First-principles data

r2SCAN gives GaHfF5 (No. 15) a main component Vzz of the EFG tensor at Ga of -3.77 ×10²¹ V/m², an asymmetry parameter of the electric field gradient at Ga of 0.38, an abs(CQ) for Ga of 15.6 MHz, a highest-frequency Ga NQR line of 7.97 MHz, a main component Vzz of the EFG tensor at Hf of 33.9 ×10²¹ V/m² and an asymmetry parameter of the electric field gradient at Hf of 0.52.

r2SCAN predicts that HfFe2Al10 (No. 63) has a main component Vzz of the EFG tensor at Hf of 9.75 ×10²¹ V/m², an asymmetry parameter of the electric field gradient at Hf of 0.10, an abs(CQ) for Hf of 795 MHz, a highest-frequency Hf NQR line of 170 MHz, a main component Vzz of the EFG tensor at Fe of 2.00 ×10²¹ V/m² and an asymmetry parameter of the electric field gradient at Fe of 0.25.